{"compound": "SeTeZn2(11-20) surface", "space_group": "No. 160", "system": "d_slab = 6.3 Å", "method": "PBE0@PBE", "calculated lowest direct band-gap energy E_dir [eV]": 3.281, "measured": "bulk ZnSe0.5Te0.5 (alloy, F-43m): band gap = 2.3 eV"}